crystal  space group  theory  result
Al4Au3RuLa2  P-4m2  r²SCAN  electrons per atom (filled shells, Au 5d) 9.5; band centre from the Fermi level (filled shells, Au 5d) -5.61 eV; electrons per atom (filled shells, Al 3p) 2.2; band centre from the Fermi level (filled shells, Al 3p) -2.99 eV
Ga3Ti3Sc  P6_3/m  r²SCAN  electrons per atom (filled shells, Ga 4p) 2.4; band centre from the Fermi level (filled shells, Ga 4p) -2.91 eV